Computed values

[HSE06+SOC] phenakite (Be2SiO4), p-type transport: peak τ-scaled power factor σS²/τ at 300 K = 15 ×10¹⁰ W/(m K² s), peak τ-scaled power factor σS²/τ at 600 K = 27 ×10¹⁰ W/(m K² s), peak τ-scaled power factor σS²/τ at 900 K = 33 ×10¹⁰ W/(m K² s)